HISS predicts that a Ga dangling bond (backed by three N) with Mg in place of the Ga near the interface of SiO2 on the polar faces of Al0.25Ga0.75N (0.6 Å into the Al0.25Ga0.75N from interface 1, the metal face, (0001), of Al0.25Ga0.75N against SiO2) (remark: one site in one model; shallow levels aren't counted; includes a wider rearrangement of the stack; a broken-symmetry spin state; its depth differs with its charge) has a q(E$_{F}$ = E$_{VBM}$), Al$_{0.25}$Ga$_{0.75}$N of 2 e and a stable charge state at the CBM of Al$_{0.25}$Ga$_{0.75}$N of 0.00 e.